amorphous In-Ga-O with In:Ga = 1:2, In atom (neighbours O at 2.10, 2.10, 2.14 and 2.16 Å; H at 1.86 Å; nearest metal In at 3.10 Å; 1.86 Å from the defect) at interstitial H (charge -1; as H on metal; nearest metals In at 1.9 Å, In at 2.0 Å, Ga at 3.2 Å, Ga at 3.2 Å and In at 3.5 Å) / HSE06 ΔSCF on r2SCAN geometries (remark: not checked against measurements; a learned potential made the glass; usually not the lowest form at this charge; includes a lasting rearrangement of the glass; without the cell's charged background, about 0.2 eV higher per unit of positive charge) / core-level In 3d binding-energy shift (relative to its element's mean in the defect-free film): 0.26 eV